PBEsol ΔSCF on r²SCAN+rVV10 geometries run on adsorbate-free Mo (110) facet, surface Mo atom (bonded to H and 10 Mo, and to C of the adsorbate; level with the adsorbate-free surface's top heavy atom; one of 2 alike) beside intact adsorbed MgCp2, 0.89 nm⁻² coverage (remark: its lab check passed, but had no case like this; partly dissociated, with a bond stretched by over 18%) finished: core-level Mo 3d5/2 binding energy (from the Fermi level, calibrated to one measured line) = 227.64 eV, core-level Mo 3d5/2 binding-energy shift (relative to the substrate's own line) = -0.26 eV